Simulation summary

PBEsol on r2SCAN+rVV10 geometries gives a freestanding 6-cation-layer (100) slab cleaved from bulk C2/m β-Ga2O3 (indexed on a 12.2 × 3.0 × 5.8 Å cell, 2×1 cell, bare, doped with 1 Sn for Ga and 1 N for O per 35 Å² cell, dopants in the outermost cation layer) (remark: the same calculation in r2SCAN+rVV10 missed its lab check) a segregation energy from the film's middle (negative if favorable) of 0.118 eV per Sn.